With PBEsol, we obtain for rhombohedral potassium cadmium tin chloride K2CdSnCl6 [R-3, #148] an effective mass of electrons of 0.45 mₑ.

Calculations on cubic KTlGeCl6 [F-43m, #216] with PBEsol yield a theoretical bandgap of 1.8 eV.

Calculations on tetragonal hafnium niobium telluride Hf2NbTe2 [I4/mmm, #139] with optB88-vdW (remark: without LO-TO splitting) yield a maximum zone-center phonon frequency (no LO-TO splitting) of 223 cm^-1.

With PBEsol, we obtain for Ni2Ag3 [R-3m] a cell volume per atom of 14 A^3/atom.

With PET-OMAD-S+D3(BJ) (machine-learned potential), we obtain for tetragonal barium magnesium titanium selenide BaMgTiSe4 [P4/nbm, #125] a heat of formation of -1.3 eV/atom.

Calculations on cubic intermetallic ZrV4W [F-43m, #216] with HSE06 yield a DOS near E_F (about ±0.2 eV) of 1.072 states/eV per atom, a single-crystal elastic constant C11 of 179.3 GPa, a single-crystal elastic constant C12 of 221.6 GPa and a single-crystal elastic constant C44 of 29.10 GPa.

With PBEsol, we obtain for CaZnO2 [P-4m2] a density of 4.396 g/cm^3, a ⟨d_NN⟩ of 2.065 Å, a lattice constant a of 3.830 Å, a unit-cell parameter c of 3.539 Å and a mean Ca-site bond distance (CN = 4) of 2.248 Å.

With LDA, we obtain for solid hydrogen peroxide (HO) (external pressure of 8 GPa) a theoretical bandgap of 4.4 eV.

Calculations on trigonal hafnium titanium telluride Hf2TiTe6 [P-3m1, #164] (under biaxial strain of -1% in the (0001) plane) with r2SCAN-L yield a DOS near E_F (about ±0.2 eV) of 0.319 states/eV per atom.

With r2SCAN, we obtain for GaB2As3 [Imm2] a cell volume per atom of 16 A^3/atom.

With CHGNet 0.3.0 (machine-learned potential), we obtain for AlBN2 [P3m1] (+4.5% shear strain between [11-20] and [1-100]) a strain energy of -14.82 meV/atom and a stress in shear of -6.680 GPa.

With r2SCAN0, we obtain for trigonal magnesium cobalt manganese oxide MgCo3Mn6O16 [P3m1, #156] (remark: not the ground state) a max. atomic spin moment m_s of 2.804 μ_B.

With PBEsol, we obtain for SrOs2O6 [P-31m] (remark: doubtful: the gap is so narrow that the bands may be crossed or inverted) a theoretical smallest direct gap of 0.176 eV.

Calculations on tetragonal Ag2AsPN4 [I-4, #82] with PBEsol yield a cell volume per atom of 12 A^3/atom.

Calculations on orthorhombic niobium titanium carbide Nb3TiC4 [Cmmm, #65] with vdW-DF3-opt1 yield a heat of formation of -0.8 eV/atom.

Calculations on tetragonal AgCuHgSnS4 [I-4, #82] (under biaxial strain of +1% in the (100) plane) with PBEsol yield a cell volume per atom of 22 A^3/atom.

Calculations on In2Ga2AlP5 [R3m] with HSE06 yield a theoretical smallest direct gap of 1.769 eV.

With TM, we obtain for trigonal Rb3ClBr2 [P-3m1, #164] a cell volume per atom of 38 A^3/atom.

Calculations on Sn4SiGe5 [Cm] with LDA yield a DOS near E_F (about ±0.2 eV) of 0.020 states/eV per atom.

Calculations on cubic manganese nitride Mn8N [Fm-3m, #225] with HSE06 yield a magnetic moment per atom of 3.9 μB per atom.

With HISS, we obtain for orthorhombic silicon disulfide [Pna21, #33] a lowest zone-centre optic mode frequency (negative when imaginary) of 95.44 cm^-1.

With r2SCAN, we obtain for rhombohedral intermetallic Nb2IrCo3 [R-3m, #166] (cell parameters taken from Zr2IrCo3) a magnetic moment per atom of 1.0 μB per atom.

Calculations on TiRh2Al3 [P4/mmm] (+1.5% biaxial strain in the (001) plane) with AM05 yield a cell volume per atom of 14 A^3/atom.

With HSE06, we obtain for orthorhombic barium palladium arsenide BaPdAs2 [Cmcm, #63] (cell parameters taken from BaPdSb2) a DOS near E_F (about ±0.2 eV) of 0.387 states/eV per atom.